Simulation summary

AuLaBaSeS2 in Cmcm by r²SCAN+rVV10 → electron density of states mass 1.6 m_e, effective density of conduction states at 300 K 4.9e+19 per cm³, distance to the next conduction band 0.03 eV, hole mass 0.99 m_e, hole density of states mass 1.2 m_e, effective density of valence states at 300 K 3.2e+19 per cm³
Ca2CsBr5 in Immm by r²SCAN+rVV10 → electron density of states mass 0.75 m_e, effective density of conduction states at 300 K 1.6e+19 per cm³, distance to the next conduction band 0.45 eV, hole mass 6.5 m_e, hole density of states mass 8.5 m_e, effective density of valence states at 300 K 6.3e+20 per cm³
CeHo3S6 in P21/m by DFT-r2SCAN → electron density of states mass 0.55 m_e, effective density of conduction states at 300 K 1e+19 per cm³, distance to the next conduction band of its spin 0.31 eV, distance to the conduction bottom of the other spin 0.13 eV, hole density of states mass 21 m_e, effective density of valence states at 300 K 2.4e+21 per cm³
K2Te4O9 in P21/c by DFT-r2SCAN → electron density of states mass 2.8 m_e, effective density of conduction states at 300 K 1.2e+20 per cm³, distance to the next conduction band 0.00 eV, hole mass 3.5 m_e, hole density of states mass 4.2 m_e, effective density of valence states at 300 K 2.2e+20 per cm³
HgV2P4O14 in P-1 by r²SCAN+U → electron density of states mass 1.1 m_e, effective density of conduction states at 300 K 3e+19 per cm³, distance to the next conduction band of its spin 1.33 eV, distance to the conduction bottom of the other spin 0.10 eV, hole mass 22 m_e, hole density of states mass 11 m_e
AlInMnF6 in P312 by r²SCAN+U → electron density of states mass 1.4 m_e, effective density of conduction states at 300 K 4.3e+19 per cm³, distance to the next conduction band of its spin 1.12 eV, distance to the conduction bottom of the other spin 0.04 eV, hole mass 1.9 m_e, hole density of states mass 1.8 m_e
GaRaH5 in P2_1 by DFT-r2SCAN → electron density of states mass 2.4 m_e, effective density of conduction states at 300 K 9.6e+19 per cm³, distance to the next conduction band 0.00 eV, hole mass 1.8 m_e, hole density of states mass 2.0 m_e, effective density of valence states at 300 K 6.9e+19 per cm³
PdCu2Cl4 in I4/m by DFT-r2SCAN → electron density of states mass 4.1 m_e, effective density of conduction states at 300 K 2.1e+20 per cm³, distance to the next conduction band 4.08 eV, hole mass 7.0 m_e, hole density of states mass 13 m_e, effective density of valence states at 300 K 1.2e+21 per cm³
BaSrOTe in Cmcm by r²SCAN+rVV10 → electron density of states mass 0.93 m_e, effective density of conduction states at 300 K 2.2e+19 per cm³, distance to the next conduction band 0.00 eV, hole mass 0.53 m_e, hole density of states mass 0.81 m_e, effective density of valence states at 300 K 1.8e+19 per cm³
FrBrF2 in R-3m by DFT-r2SCAN → electron density of states mass 1.2 m_e, effective density of conduction states at 300 K 3.2e+19 per cm³, distance to the next conduction band 2.62 eV, hole mass 8.7 m_e, hole density of states mass 12 m_e, effective density of valence states at 300 K 9.8e+20 per cm³
CmTeF in P4/nmm by DFT-r2SCAN → electron density of states mass 0.60 m_e, effective density of conduction states at 300 K 1.2e+19 per cm³, distance to the next conduction band of its spin 0.40 eV, hole mass 0.54 m_e, hole density of states mass 1.2 m_e, effective density of valence states at 300 K 3.2e+19 per cm³
MgCeK2S4 in P2/m by r²SCAN+rVV10 → electron density of states mass 36 m_e, effective density of conduction states at 300 K 5.4e+21 per cm³, distance to the next conduction band 0.01 eV, hole mass 2.7 m_e, hole density of states mass 4.4 m_e, effective density of valence states at 300 K 2.3e+20 per cm³
HfCrBa2O6 in I4/mmm by r²SCAN+U → electron density of states mass 1.6 m_e, effective density of conduction states at 300 K 5.1e+19 per cm³, distance to the next conduction band of its spin 1.51 eV, hole mass 3.0 m_e, hole density of states mass 4.6 m_e, effective density of valence states at 300 K 2.5e+20 per cm³
Fe2Si2O7 in P2_1/c by r²SCAN+U → electron density of states mass 27 m_e, effective density of conduction states at 300 K 3.5e+21 per cm³, distance to the next conduction band of its spin 0.00 eV, hole mass 16 m_e, hole density of states mass 9.2 m_e, effective density of valence states at 300 K 7e+20 per cm³
NbGaBa2O6 in Fm-3m by DFT-r2SCAN → electron density of states mass 7.8 m_e, effective density of conduction states at 300 K 5.5e+20 per cm³, distance to the next conduction band 0.00 eV, hole mass 2.0 m_e, hole density of states mass 6.9 m_e, effective density of valence states at 300 K 4.5e+20 per cm³
Rb3Ag(PO4)2 in P-1 by DFT-r2SCAN → electron density of states mass 11 m_e, effective density of conduction states at 300 K 8.8e+20 per cm³, distance to the next conduction band 3.95 eV, hole mass 6.9 m_e, hole density of states mass 7.3 m_e, effective density of valence states at 300 K 4.9e+20 per cm³
Al3AsSe3 in Cm by r²SCAN+rVV10 → electron density of states mass 0.60 m_e, effective density of conduction states at 300 K 1.2e+19 per cm³, distance to the next conduction band 0.56 eV, hole mass 0.93 m_e, hole density of states mass 2.7 m_e, effective density of valence states at 300 K 1.1e+20 per cm³
AuNa2H5 in I4mm by DFT-r2SCAN → electron density of states mass 0.74 m_e, effective density of conduction states at 300 K 1.6e+19 per cm³, distance to the next conduction band 3.51 eV, hole mass 0.70 m_e, hole density of states mass 0.80 m_e, effective density of valence states at 300 K 1.8e+19 per cm³
Pb2TlNaCl8 in P2/m by r²SCAN+rVV10 → electron density of states mass 3.2 m_e, effective density of conduction states at 300 K 1.4e+20 per cm³, distance to the next conduction band 2.42 eV, hole mass 1.1 m_e, hole density of states mass 1.4 m_e, effective density of valence states at 300 K 4e+19 per cm³
In2SbP in I-42d by r²SCAN+rVV10 → electron density of states mass 0.041 m_e, effective density of conduction states at 300 K 2.1e+17 per cm³, distance to the next conduction band 1.01 eV, hole mass 0.37 m_e, hole density of states mass 0.50 m_e, effective density of valence states at 300 K 8.8e+18 per cm³
yttrium dichloride in R3m by r²SCAN+rVV10 → electron density of states mass 3.8 m_e, effective density of conduction states at 300 K 1.9e+20 per cm³, distance to the next conduction band of its spin 2.34 eV, distance to the conduction bottom of the other spin 1.11 eV, hole mass 0.62 m_e, hole density of states mass 0.39 m_e
Ga2SrAs2 in P6_3/mmc by DFT-r2SCAN → electron density of states mass 0.056 m_e, effective density of conduction states at 300 K 3.3e+17 per cm³, distance to the next conduction band 0.67 eV, hole mass 0.11 m_e, hole density of states mass 0.20 m_e, effective density of valence states at 300 K 2.3e+18 per cm³
CsAlP2Se2S5 in C2 by r²SCAN+rVV10 → electron density of states mass 2.0 m_e, effective density of conduction states at 300 K 7.2e+19 per cm³, distance to the next conduction band 0.37 eV, hole mass 2.4 m_e, hole density of states mass 3.2 m_e, effective density of valence states at 300 K 1.4e+20 per cm³
ScAgLi2Br6 in R3 by r²SCAN+rVV10 → electron density of states mass 4.4 m_e, effective density of conduction states at 300 K 2.3e+20 per cm³, distance to the next conduction band 0.13 eV, hole mass 2.8 m_e, hole density of states mass 5.0 m_e, effective density of valence states at 300 K 2.8e+20 per cm³